First-principles data

a-InGaZnO4 containing one V_O, 168-atom sample no. 6, Fermi level at the conduction band minimum, against ½O2 by HSE06 (relaxed in HSE06) (remark: a learned potential made the glass; not checked against measurements) → lowest formation energy plus long-range migration barrier (charge +2) 3.66 eV